Simulation summary

## Ba2PtZrO6 in Fm-3m, holes
r²SCAN with spin–orbit coupling results
Seebeck coefficient α for a doping density of 1e+18/cm³ at 600 K: 781 μV K⁻¹
Seebeck coefficient α for a doping density of 1e+19/cm³ at 600 K: 582 μV K⁻¹
Seebeck coefficient α for a doping density of 1e+20/cm³ at 600 K: 384 μV K⁻¹
Seebeck coefficient α for a doping density of 1e+21/cm³ at 600 K: 191 μV K⁻¹

## C9H9Br2CuN2 in C2/m, conduction electrons
HSE06 with spin–orbit coupling results
remark: The electrons are so heavy that they may hop rather than move in bands, which the calculation assumes
Seebeck coefficient α for a doping density of 1e+18/cm³ at 600 K: -757 μV K⁻¹
Seebeck coefficient α for a doping density of 1e+19/cm³ at 600 K: -559 μV K⁻¹
Seebeck coefficient α for a doping density of 1e+20/cm³ at 600 K: -360 μV K⁻¹
Seebeck coefficient α for a doping density of 1e+21/cm³ at 600 K: -156 μV K⁻¹

## double perovskite Ba2InTaO6, conduction electrons
HSE06 with spin–orbit coupling results
Seebeck coefficient α for a doping density of 1e+18/cm³ at 600 K: -837 μV K⁻¹
Seebeck coefficient α for a doping density of 1e+19/cm³ at 600 K: -638 μV K⁻¹
Seebeck coefficient α for a doping density of 1e+20/cm³ at 600 K: -440 μV K⁻¹
Seebeck coefficient α for a doping density of 1e+21/cm³ at 600 K: -245 μV K⁻¹

## MgBeS2 in I-42d, conduction electrons
HSE06 with spin–orbit coupling results
Seebeck coefficient α for a doping density of 1e+18/cm³ at 600 K: -467 μV K⁻¹
Seebeck coefficient α for a doping density of 1e+19/cm³ at 600 K: -272 μV K⁻¹
Seebeck coefficient α for a doping density of 1e+20/cm³ at 600 K: -107 μV K⁻¹

## Ag2MoO4 in Fd-3m, electrons
HSE06 with spin–orbit coupling results
Seebeck coefficient α for a doping density of 1e+18/cm³ at 600 K: -626 μV K⁻¹
Seebeck coefficient α for a doping density of 1e+19/cm³ at 600 K: -430 μV K⁻¹
Seebeck coefficient α for a doping density of 1e+20/cm³ at 600 K: -252 μV K⁻¹
Seebeck coefficient α for a doping density of 1e+21/cm³ at 600 K: -145 μV K⁻¹

## In4Se3 in Pnnm, holes
r²SCAN with spin–orbit coupling results
remark: The undoped crystal's own electrons and holes change the coefficient by 10 μV/K or more up to 10¹⁸ per cm³ at 600 K and up to 10¹⁹ at 900 K, and the second set's often at heavier doping and lower temperature too. Those values, of which some even have their sign reversed, hang on the gap, and on giving electrons and holes the same relaxation time. r2SCAN usually makes a gap too narrow. HSE06 gives these bands a gap of 0.59 eV
Seebeck coefficient α for a doping density of 1e+18/cm³ at 600 K: 366 μV K⁻¹
Seebeck coefficient α for a doping density of 1e+19/cm³ at 600 K: 259 μV K⁻¹
Seebeck coefficient α for a doping density of 1e+20/cm³ at 600 K: 100 μV K⁻¹
Seebeck coefficient α for a doping density of 1e+21/cm³ at 600 K: 42 μV K⁻¹

## MgCdTe2 in P3m1, holes
r²SCAN with spin–orbit coupling results
Seebeck coefficient α for a doping density of 1e+18/cm³ at 600 K: 573 μV K⁻¹
Seebeck coefficient α for a doping density of 1e+19/cm³ at 600 K: 378 μV K⁻¹
Seebeck coefficient α for a doping density of 1e+20/cm³ at 600 K: 203 μV K⁻¹
Seebeck coefficient α for a doping density of 1e+21/cm³ at 600 K: 66 μV K⁻¹

## Sr2PdZrO6 in P21/c, holes
HSE06 with spin–orbit coupling results
Seebeck coefficient α for a doping density of 1e+18/cm³ at 600 K: 835 μV K⁻¹
Seebeck coefficient α for a doping density of 1e+19/cm³ at 600 K: 637 μV K⁻¹
Seebeck coefficient α for a doping density of 1e+20/cm³ at 600 K: 439 μV K⁻¹
Seebeck coefficient α for a doping density of 1e+21/cm³ at 600 K: 244 μV K⁻¹

## BaGa4O7 in P63/m, conduction electrons
r²SCAN with spin–orbit coupling results
Seebeck coefficient α for a doping density of 1e+18/cm³ at 600 K: -437 μV K⁻¹
Seebeck coefficient α for a doping density of 1e+19/cm³ at 600 K: -244 μV K⁻¹
Seebeck coefficient α for a doping density of 1e+20/cm³ at 600 K: -91 μV K⁻¹

## PtOF2 in Pca21, holes
HSE06 with spin–orbit coupling results
remark: The holes are so heavy that they may hop rather than move in bands, which the calculation assumes
Seebeck coefficient α for a doping density of 1e+18/cm³ at 600 K: 780 μV K⁻¹
Seebeck coefficient α for a doping density of 1e+19/cm³ at 600 K: 582 μV K⁻¹
Seebeck coefficient α for a doping density of 1e+20/cm³ at 600 K: 384 μV K⁻¹
Seebeck coefficient α for a doping density of 1e+21/cm³ at 600 K: 187 μV K⁻¹

## Li2ZnCl4 in Fd-3m, holes
r²SCAN with spin–orbit coupling results
Seebeck coefficient α for a doping density of 1e+18/cm³ at 600 K: 797 μV K⁻¹
Seebeck coefficient α for a doping density of 1e+19/cm³ at 600 K: 598 μV K⁻¹
Seebeck coefficient α for a doping density of 1e+20/cm³ at 600 K: 400 μV K⁻¹
Seebeck coefficient α for a doping density of 1e+21/cm³ at 600 K: 206 μV K⁻¹

## Y3NTe3 in P21/c, conduction electrons
r²SCAN with spin–orbit coupling results
Seebeck coefficient α for a doping density of 1e+18/cm³ at 600 K: -660 μV K⁻¹
Seebeck coefficient α for a doping density of 1e+19/cm³ at 600 K: -462 μV K⁻¹
Seebeck coefficient α for a doping density of 1e+20/cm³ at 600 K: -268 μV K⁻¹
Seebeck coefficient α for a doping density of 1e+21/cm³ at 600 K: -99 μV K⁻¹

## δ′-SrSiO3, holes
r²SCAN with spin–orbit coupling results
remark: The holes are so heavy that they may hop rather than move in bands, which the calculation assumes
Seebeck coefficient α for a doping density of 1e+18/cm³ at 600 K: 778 μV K⁻¹
Seebeck coefficient α for a doping density of 1e+19/cm³ at 600 K: 580 μV K⁻¹
Seebeck coefficient α for a doping density of 1e+20/cm³ at 600 K: 380 μV K⁻¹
Seebeck coefficient α for a doping density of 1e+21/cm³ at 600 K: 175 μV K⁻¹

## MgSc2S4 in Fd-3m, electrons
r²SCAN with spin–orbit coupling results
Seebeck coefficient α for a doping density of 1e+18/cm³ at 600 K: -602 μV K⁻¹
Seebeck coefficient α for a doping density of 1e+19/cm³ at 600 K: -407 μV K⁻¹
Seebeck coefficient α for a doping density of 1e+20/cm³ at 600 K: -231 μV K⁻¹
Seebeck coefficient α for a doping density of 1e+21/cm³ at 600 K: -96 μV K⁻¹

## La3Ga2AlO9 in P-3m1, conduction electrons
r²SCAN with spin–orbit coupling results
Seebeck coefficient α for a doping density of 1e+18/cm³ at 600 K: -580 μV K⁻¹
Seebeck coefficient α for a doping density of 1e+19/cm³ at 600 K: -382 μV K⁻¹
Seebeck coefficient α for a doping density of 1e+20/cm³ at 600 K: -194 μV K⁻¹
Seebeck coefficient α for a doping density of 1e+21/cm³ at 600 K: -58 μV K⁻¹

## C3H12NNaO8P2 in P-1, conduction electrons
r²SCAN with spin–orbit coupling results
Seebeck coefficient α for a doping density of 1e+18/cm³ at 600 K: -621 μV K⁻¹
Seebeck coefficient α for a doping density of 1e+19/cm³ at 600 K: -423 μV K⁻¹
Seebeck coefficient α for a doping density of 1e+20/cm³ at 600 K: -228 μV K⁻¹
Seebeck coefficient α for a doping density of 1e+21/cm³ at 600 K: -50 μV K⁻¹

## TlTbSe2 in R-3m, conduction electrons
DFT-HSE06 results
Seebeck coefficient α for a doping density of 1e+18/cm³ at 600 K: -711 μV K⁻¹
Seebeck coefficient α for a doping density of 1e+19/cm³ at 600 K: -512 μV K⁻¹
Seebeck coefficient α for a doping density of 1e+20/cm³ at 600 K: -316 μV K⁻¹
Seebeck coefficient α for a doping density of 1e+21/cm³ at 600 K: -136 μV K⁻¹

## CoAuSe2 in R-3m, conduction electrons
HSE06 with spin–orbit coupling results
Seebeck coefficient α for a doping density of 1e+18/cm³ at 600 K: -194 μV K⁻¹
Seebeck coefficient α for a doping density of 1e+19/cm³ at 600 K: -422 μV K⁻¹
Seebeck coefficient α for a doping density of 1e+20/cm³ at 600 K: -260 μV K⁻¹
Seebeck coefficient α for a doping density of 1e+21/cm³ at 600 K: -111 μV K⁻¹

## SrLa2Se4 in I-42d, conduction electrons
HSE06 with spin–orbit coupling results
Seebeck coefficient α for a doping density of 1e+18/cm³ at 600 K: -582 μV K⁻¹
Seebeck coefficient α for a doping density of 1e+19/cm³ at 600 K: -388 μV K⁻¹
Seebeck coefficient α for a doping density of 1e+20/cm³ at 600 K: -229 μV K⁻¹
Seebeck coefficient α for a doping density of 1e+21/cm³ at 600 K: -127 μV K⁻¹

## BaIrP in P213, conduction electrons
r²SCAN with spin–orbit coupling results
remark: The undoped crystal's own electrons and holes change the coefficient by 10 μV/K or more up to 10²¹ per cm³ at 300 K, up to 10²¹ at 600 K and up to 10²¹ at 900 K, and the second set's often at heavier doping and lower temperature too. Those values, of which some even have their sign reversed, hang on the overlap, and on giving electrons and holes the same relaxation time. r2SCAN can close a real gap. HSE06 gives these bands no gap
Seebeck coefficient α for a doping density of 1e+18/cm³ at 600 K: 1 μV K⁻¹
Seebeck coefficient α for a doping density of 1e+19/cm³ at 600 K: 1 μV K⁻¹
Seebeck coefficient α for a doping density of 1e+20/cm³ at 600 K: 0 μV K⁻¹
Seebeck coefficient α for a doping density of 1e+21/cm³ at 600 K: -2 μV K⁻¹

## Cu2BeSiSe4 in I-42m, holes
r²SCAN with spin–orbit coupling results
remark: The undoped crystal's own electrons and holes change the coefficient by 10 μV/K or more up to 10¹⁸ per cm³ at 900 K, and the second set's often at heavier doping and lower temperature too. Those values hang on the gap, and on giving electrons and holes the same relaxation time. r2SCAN usually makes a gap too narrow. HSE06 gives these bands a gap of 1.63 eV
Seebeck coefficient α for a doping density of 1e+18/cm³ at 600 K: 627 μV K⁻¹
Seebeck coefficient α for a doping density of 1e+19/cm³ at 600 K: 431 μV K⁻¹
Seebeck coefficient α for a doping density of 1e+20/cm³ at 600 K: 246 μV K⁻¹
Seebeck coefficient α for a doping density of 1e+21/cm³ at 600 K: 113 μV K⁻¹

## NH4AsO2 in P21/c, holes
HSE06 with spin–orbit coupling results
Seebeck coefficient α for a doping density of 1e+18/cm³ at 600 K: 750 μV K⁻¹
Seebeck coefficient α for a doping density of 1e+19/cm³ at 600 K: 552 μV K⁻¹
Seebeck coefficient α for a doping density of 1e+20/cm³ at 600 K: 354 μV K⁻¹
Seebeck coefficient α for a doping density of 1e+21/cm³ at 600 K: 161 μV K⁻¹

## LaF3 in Pmmn, holes
r²SCAN with spin–orbit coupling results
Seebeck coefficient α for a doping density of 1e+18/cm³ at 600 K: 804 μV K⁻¹
Seebeck coefficient α for a doping density of 1e+19/cm³ at 600 K: 606 μV K⁻¹
Seebeck coefficient α for a doping density of 1e+20/cm³ at 600 K: 409 μV K⁻¹
Seebeck coefficient α for a doping density of 1e+21/cm³ at 600 K: 222 μV K⁻¹

## BaTa6O16 in Amm2, conduction electrons
HSE06 with spin–orbit coupling results
Seebeck coefficient α for a doping density of 1e+18/cm³ at 600 K: -633 μV K⁻¹
Seebeck coefficient α for a doping density of 1e+19/cm³ at 600 K: -435 μV K⁻¹
Seebeck coefficient α for a doping density of 1e+20/cm³ at 600 K: -242 μV K⁻¹
Seebeck coefficient α for a doping density of 1e+21/cm³ at 600 K: -83 μV K⁻¹

## Cu2AuAsSe4 in I-42m, conduction electrons
r²SCAN with spin–orbit coupling results
remark: The undoped crystal's own electrons and holes change the coefficient by 10 μV/K or more up to 10²⁰ per cm³ at 300 K, up to 10²¹ at 600 K and up to 10²¹ at 900 K, and the second set's often at heavier doping and lower temperature too. Those values, of which some even have their sign reversed, hang on the overlap, and on giving electrons and holes the same relaxation time. r2SCAN can close a real gap
Seebeck coefficient α for a doping density of 1e+18/cm³ at 600 K: 36 μV K⁻¹
Seebeck coefficient α for a doping density of 1e+19/cm³ at 600 K: 35 μV K⁻¹
Seebeck coefficient α for a doping density of 1e+20/cm³ at 600 K: 29 μV K⁻¹
Seebeck coefficient α for a doping density of 1e+21/cm³ at 600 K: -31 μV K⁻¹

## M-YTaO4, conduction electrons
HSE06 with spin–orbit coupling results
Seebeck coefficient α for a doping density of 1e+18/cm³ at 600 K: -724 μV K⁻¹
Seebeck coefficient α for a doping density of 1e+19/cm³ at 600 K: -526 μV K⁻¹
Seebeck coefficient α for a doping density of 1e+20/cm³ at 600 K: -329 μV K⁻¹
Seebeck coefficient α for a doping density of 1e+21/cm³ at 600 K: -146 μV K⁻¹

## Sr4ZrN4 in P-1, holes
r²SCAN with spin–orbit coupling results
remark: The undoped crystal's own electrons and holes change the coefficient by 10 μV/K or more up to 10¹⁸ per cm³ at 900 K, and the second set's often at heavier doping and lower temperature too. Those values hang on the gap, and on giving electrons and holes the same relaxation time. r2SCAN usually makes a gap too narrow. HSE06 gives these bands a gap of 1.76 eV
Seebeck coefficient α for a doping density of 1e+18/cm³ at 600 K: 722 μV K⁻¹
Seebeck coefficient α for a doping density of 1e+19/cm³ at 600 K: 523 μV K⁻¹
Seebeck coefficient α for a doping density of 1e+20/cm³ at 600 K: 327 μV K⁻¹
Seebeck coefficient α for a doping density of 1e+21/cm³ at 600 K: 141 μV K⁻¹

## Hg2CdTe3 in Cc, conduction electrons
HSE06 with spin–orbit coupling results
Seebeck coefficient α for a doping density of 1e+18/cm³ at 600 K: -144 μV K⁻¹
Seebeck coefficient α for a doping density of 1e+19/cm³ at 600 K: -71 μV K⁻¹

## Bi4Ti3O12 in I4/mmm, holes
r²SCAN with spin–orbit coupling results
Seebeck coefficient α for a doping density of 1e+18/cm³ at 600 K: 594 μV K⁻¹
Seebeck coefficient α for a doping density of 1e+19/cm³ at 600 K: 395 μV K⁻¹
Seebeck coefficient α for a doping density of 1e+20/cm³ at 600 K: 198 μV K⁻¹
Seebeck coefficient α for a doping density of 1e+21/cm³ at 600 K: 42 μV K⁻¹

## La2Sn2O7 in Fd-3m, electrons
r²SCAN with spin–orbit coupling results
Seebeck coefficient α for a doping density of 1e+18/cm³ at 600 K: -453 μV K⁻¹
Seebeck coefficient α for a doping density of 1e+19/cm³ at 600 K: -259 μV K⁻¹
Seebeck coefficient α for a doping density of 1e+20/cm³ at 600 K: -97 μV K⁻¹

## Sr2(CN2)F2 in P-3m1, holes
HSE06 with spin–orbit coupling results
remark: The holes are so heavy that they may hop rather than move in bands, which the calculation assumes
Seebeck coefficient α for a doping density of 1e+18/cm³ at 600 K: 895 μV K⁻¹
Seebeck coefficient α for a doping density of 1e+19/cm³ at 600 K: 697 μV K⁻¹
Seebeck coefficient α for a doping density of 1e+20/cm³ at 600 K: 498 μV K⁻¹
Seebeck coefficient α for a doping density of 1e+21/cm³ at 600 K: 299 μV K⁻¹

## Sr6Si2NF in Fm-3m, conduction electrons
r²SCAN with spin–orbit coupling results
remark: The undoped crystal's own electrons and holes change the coefficient by 10 μV/K or more up to 10¹⁹ per cm³ at 600 K and up to 10¹⁹ at 900 K, and the second set's often at heavier doping and lower temperature too. Those values, of which some even have their sign reversed, hang on the gap, and on giving electrons and holes the same relaxation time. r2SCAN usually makes a gap too narrow. HSE06 gives these bands a gap of 0.38 eV
Seebeck coefficient α for a doping density of 1e+18/cm³ at 600 K: -13 μV K⁻¹
Seebeck coefficient α for a doping density of 1e+19/cm³ at 600 K: -201 μV K⁻¹
Seebeck coefficient α for a doping density of 1e+20/cm³ at 600 K: -104 μV K⁻¹